r2SCAN+rVV10 gives polar orthorhombic (Pca21) HfO₂ with In on 6.25% of the cation sites and Ta on 6.25% of the cation sites (zero stress, one Hf₂₈In₂Ta₂O₆₄ SQS supercell, coherent switching path through the t-phase) a V/N_cation at the transition state of 33.20 Å³ and a calculated VBM–CBM gap (at the transition state) of 4.31 eV. r2SCAN+rVV10 gives polar orthorhombic HfO₂ whose cation sites are 12.5% La and 6.25% Ce, with 3.12% of the O sites vacant to compensate (unstressed, a single quasi-random Hf₂₆La₄Ce₂O₆₂ supercell, uniform P reversal in which polar and spacer layers trade places) (remark: the polar phase is strongly distorted) a V/N_cation at the transition state of 35.22 Å³ and a calculated VBM–CBM gap (at the transition state) of 2.10 eV. r2SCAN+rVV10 gives magnesium-doped Hf₀.₅Zr₀.₅O₂ in the polar Pca2_1 phase, Mg on 3.12% of cation sites with compensating V_O on 1.56% of O sites ((111) film, in-plane biaxial strain -3%, a single quasi-random Zr₁₆Hf₁₅MgO₆₃ configuration) an average volume per cation of 32.43 Å³, an average anion off-centering along the polar direction, relative to the fluorite sites of 0.284 Å and a σ∥ (mean in-plane stress, tensile positive) of -12.5 GPa. r2SCAN+rVV10 gives wz-Al₀.₈₃Sc₀.₁₇N with a cation-site Lu concentration of 2.08% (zero stress, single Al₃₉Sc₈LuN₄₈ SQS, lowest-energy unconstrained switching path found, 48 f.u. reversed) a V/N_cation at the transition state of 22.45 Å³, a c/a (TS) of 1.573 and a calculated VBM–CBM gap (at the transition state) of 3.80 eV. r2SCAN+rVV10 predicts that wz-AlN with a cation-site Gd concentration of 33.3% (Al₃₂Gd₁₆N₄₈ SQS (one configuration), (0001) film strained biaxially by -1%, homogeneous +P to -P or reverse switching through the layered hexagonal structure) (remark: 4f levels left out) has a V/N_cation at the transition state of 24.93 Å³, a c/a (TS) of 1.579 and a calculated VBM–CBM gap (at the transition state) of 2.11 eV. r2SCAN+rVV10 predicts that zb-AlN:B,Y with B on 12.5% and Y on 12.5% of cation sites (unstressed, disorder represented by a single Al₃₆B₆Y₆N₄₈ quasirandom cell) has an average volume per cation of 21.41 Å³. r2SCAN+rVV10 gives scandium-doped Hf₀.₅Zr₀.₅O₂ in the polar Pca2_1 phase, Sc on 6.25% of cation sites with compensating V_O on 1.56% of O sites ((111) film, 0% biaxial strain, Hf₁₅Zr₁₅Sc₂O₆₃ SQS cell, homogeneous polarization switching with polar and spacer layers interchanged) a V/N_cation at the transition state of 33.41 Å³ and a calculated VBM–CBM gap (at the transition state) of 4.31 eV. r2SCAN+rVV10 predicts that wurtzite GaN with 16.7% Mg and 16.7% Hf on the cation sublattice ((0001) film, in-plane biaxial strain +2%, a single quasi-random Ga₃₂Mg₈Hf₈N₄₈ configuration) has an average volume per cation of 24.74 Å³, a ratio of lattice constants c/a of 1.528, an average internal parameter u of 0.3916 and a σ∥ (mean in-plane stress, tensile positive) of 5.9 GPa. r2SCAN+rVV10 gives rock salt Al0.83Sc0.17N with compensating vacancies on 2.08% of the cation sites and compensating vacancies on 2.08% of the N sites (stress-free, one quasi-random Al39Sc8N47 cell) an average volume per cation of 17.68 Å³. r2SCAN+rVV10 gives wurtzite GaN with 25% Mg and 25% Ti on the cation sublattice (zero stress, single Ga₂₄Mg₁₂Ti₁₂N₄₈ SQS, lowest-energy unconstrained switching path found, 48 f.u. reversed) a V/N_cation at the transition state of 24.27 Å³, a c/a (TS) of 1.596 and a calculated VBM–CBM gap (at the transition state) of 1.84 eV. r2SCAN+rVV10 predicts that beryllium-doped Hf₀.₅Zr₀.₅O₂ in the polar Pca2_1 phase, Be on 3.12% of cation sites with compensating V_O on 1.56% of O sites (zero stress, single Zr₁₆Hf₁₅BeO₆₃ SQS, lowest-energy unconstrained switching path found, 32 f.u. reversed) has a V/N_cation at the transition state of 33.50 Å³ and a calculated VBM–CBM gap (at the transition state) of 4.37 eV. r2SCAN+rVV10 gives ZnO (wurtzite), Mg content 25% of all cation sites, Mg in alternate (0001) layers only (stress: 0, cell: Zn₃₆Mg₁₂O₄₈, polarization reversal path: lowest found without constraints, formula units switched: 48) a V/N_cation at the transition state of 23.88 Å³, a c/a (TS) of 1.590 and a calculated VBM–CBM gap (at the transition state) of 1.75 eV. r2SCAN+rVV10 predicts that zinc blende AlN with B on 20.8% of the cation sites (stress-free, one quasi-random Al38B10N48 cell) has an average volume per cation of 18.79 Å³. r2SCAN+rVV10 predicts that Hf₀.₅Zr₀.₅O₂ + 6.25 at.% Si (cation basis), orthorhombic Pbca, antipolar (polar-phase (001) in-plane lattice, ε∥ = -2%, this phase in its lowest-energy epitaxial orientation, single quasirandom Hf₁₅Zr₁₅Si₂O₆₄ supercell) has an average volume per cation of 32.53 Å³ and a σ∥ (mean in-plane stress, tensile positive) of -3.7 GPa. r2SCAN+rVV10 predicts that wurtzite GaN with 16.7% Ca and 16.7% Si on the cation sublattice (σ = 0, Ga₃₂Ca₈Si₈N₄₈ SQS (one configuration), homogeneous P reversal, wurtzite → h-BN-like → inverted wurtzite) has a V/N_cation at the transition state of 23.17 Å³, a c/a (TS) of 1.375 and a calculated VBM–CBM gap (at the transition state) of 1.38 eV. r2SCAN+rVV10 gives wz-AlN with a cation-site Sc concentration of 45.8% (unstressed, disorder represented by a single Al₂₆Sc₂₂N₄₈ quasirandom cell) an average volume per cation of 23.77 Å³, a ratio of lattice constants c/a of 1.473 and an average internal parameter u of 0.4080. r2SCAN+rVV10 gives zincblende AlN with 50% Ga cation substitution (unstressed, disorder represented by a single Al₂₄Ga₂₄N₄₈ quasirandom cell) an average volume per cation of 21.69 Å³. r2SCAN+rVV10 gives rs-Al₀.₆₇Sc₀.₃₃N with 8.33 cation% Mg and 8.33 cation% Ti (unstressed, disorder represented by a single Al₂₄Sc₁₆Ti₄Mg₄N₄₈ quasirandom cell) an average volume per cation of 19.19 Å³. r2SCAN+rVV10 gives bismuth-doped HfO₂ in the polar Pca2_1 phase, Bi on 6.25% of cation sites with compensating V_O on 1.56% of O sites (unstressed, disorder represented by a single Hf₃₀Bi₂O₆₃ quasirandom cell) an average volume per cation of 33.64 Å³ and an average anion off-centering along the polar direction, relative to the fluorite sites of 0.275 Å. r2SCAN+rVV10 gives Al-substituted Pbca HfO₂ (antipolar orthorhombic), Al/(all cations) = 6.25%, compensating O vacancy site fraction = 1.56% (polar-phase (001) in-plane lattice, ε∥ = 0%, this phase in its lowest-energy epitaxial orientation, single quasirandom Hf₃₀Al₂O₆₃ supercell) an average volume per cation of 32.47 Å³ and a σ∥ (mean in-plane stress, tensile positive) of 0.4 GPa. r2SCAN+rVV10 gives ZrO₂ in the polar orthorhombic Pca2_1 structure with Ta replacing 12.5% of the cations and 3.12% of the cation sites left empty for charge compensation (unstressed, a single quasi-random Zr₂₇Ta₄O₆₄ supercell, uniform P reversal in which polar and spacer layers trade places) a V/N_cation at the transition state of 33.58 Å³ and a calculated VBM–CBM gap (at the transition state) of 4.06 eV. r2SCAN+rVV10 gives Y-doped monoclinic HfO₂ (P21/c) with Y on 12.5% of cation sites and charge-compensating vacancies on 3.12% of O sites (polar-phase (001) in-plane lattice, ε∥ = 0%, this phase in its lowest-energy epitaxial orientation, single quasirandom Hf₂₈Y₄O₆₂ supercell) an average volume per cation of 34.72 Å³ and a σ∥ (mean in-plane stress, tensile positive) of -1.2 GPa. r2SCAN+rVV10 predicts that orthorhombic Pca2₁ Hf₀.₅Zr₀.₅O₂ ((001) film, in-plane biaxial strain 0%, a single quasi-random Hf₁₆Zr₁₆O₆₄ configuration) has an average volume per cation of 33.49 Å³, an average anion off-centering along the polar direction, relative to the fluorite sites of 0.288 Å and a σ∥ (mean in-plane stress, tensile positive) of 0.0 GPa. r2SCAN+rVV10 gives polar orthorhombic (Pca21) Hf₀.₂₅Zr₀.₇₅O₂ with Ce on 6.25% of the cation sites (zero stress, single Zr₂₃Hf₇Ce₂O₆₄ SQS, lowest-energy unconstrained switching path found, 32 f.u. reversed) a V/N_cation at the transition state of 34.20 Å³ and a calculated VBM–CBM gap (at the transition state) of 2.55 eV. r2SCAN+rVV10 predicts that wurtzite Al₀.₇₅Sc₀.₂₅N with 4.17% Ca and 4.17% Zr on the cation sublattice (σ = 0, Al₃₂Sc₁₂Zr₂Ca₂N₄₈ SQS (one configuration), homogeneous P reversal, wurtzite → h-BN-like → inverted wurtzite) has a V/N_cation at the transition state of 22.30 Å³, a c/a (TS) of 1.285 and a calculated VBM–CBM gap (at the transition state) of 2.10 eV. r2SCAN+rVV10 predicts that Si-doped Pca21 HfO₂, 6.25% of cation sites, with (010)-layered dopants occupying adjacent cation planes in sequence (unclamped Hf₃₀Si₂O₆₄ supercell, homogeneous polarization inversion via centrosymmetric Pbcm, O shifting across the cation planes) has a V/N_cation at the transition state of 32.34 Å³ and a calculated VBM–CBM gap (at the transition state) of 4.60 eV. r2SCAN+rVV10 predicts that orthorhombic Pca2₁ HfO₂ ((001) epitaxial film, +2% biaxial strain, polarization reversal of 32 formula units along the lowest path found without constraints) has a V/N_cation at the transition state of 34.47 Å³ and a calculated VBM–CBM gap (at the transition state) of 5.07 eV. r2SCAN+rVV10 predicts that polar orthorhombic ZrO₂ containing Ge on 3.12% of cation sites and uncompensated V_O on 1.56% of O sites (zero stress, single Zr₃₁GeO₆₃ SQS, homogeneous polarization switching via Pbcm, O ions crossing the cation planes) has a V/N_cation at the transition state of 33.17 Å³ and a calculated VBM–CBM gap (at the transition state) of 3.04 eV. r2SCAN+rVV10 gives barium-doped ZrO₂ in the polar Pca2_1 phase, Ba on 3.12% of cation sites with compensating V_O on 1.56% of O sites ((001) film, in-plane biaxial strain +2%, a single quasi-random Zr₃₁BaO₆₃ configuration) an average volume per cation of 35.20 Å³, an average anion off-centering along the polar direction, relative to the fluorite sites of 0.261 Å and a σ∥ (mean in-plane stress, tensile positive) of 7.4 GPa. r2SCAN+rVV10 predicts that zincblende Al₀.₆₇Sc₀.₃₃N with 8.33% Lu cation substitution (unstressed, disorder represented by a single Al₂₈Sc₁₆Lu₄N₄₈ quasirandom cell) has an average volume per cation of 24.18 Å³. r2SCAN+rVV10 gives polar orthorhombic (Pca21) HfO₂ with Ti on 6.25% of the cation sites ((111) layer under equibiaxial strain of +2%, one Hf₃₀Ti₂O₆₄ special quasi-random cell, domain-wall-free polarization reversal through the tetragonal phase) (remark: the tetragonal structure is distorted) a V/N_cation at the transition state of 33.53 Å³ and a calculated VBM–CBM gap (at the transition state) of 3.62 eV. r2SCAN+rVV10 gives iron-doped ZrO₂ in the polar Pca2_1 phase, Fe on 18.8% of cation sites with compensating V_O on 4.69% of O sites (zero stress, one Zr₂₆Fe₆O₆₁ SQS supercell, coherent switching path through the t-phase) (remark: includes an atom's hop to another site; an electronic state is unsure) a V/N_cation at the transition state of 33.36 Å³ and a calculated VBM–CBM gap (at the transition state) of 1.55 eV.